| compound | method | remark | result |
|---|---|---|---|
| 82Ta2O5·18Nb2O5 glass | r2SCAN with HSE06's shift | a learned potential made the glass | calculated Tauc band gap 4.470 eV; RI at 633 nm 2.119 |
| 55SiO2·27CaO·18ZrO2 glass | r2SCAN with HSE06's shift | a learned potential made the glass | calculated Tauc band gap 5.740 eV; RI at 633 nm 1.688 |
| amorphous As45S34Se21 | r2SCAN with HSE06's shift | a learned potential made the glass; this method failed a lab check: Tauc gap, between like materials | calculated Tauc band gap 1.743 eV |
| Si0.58Mg0.42O1.035N0.364 glass | r2SCAN with HSE06's shift | a learned potential made the glass | calculated Tauc band gap 5.196 eV; RI at 633 nm 1.704 |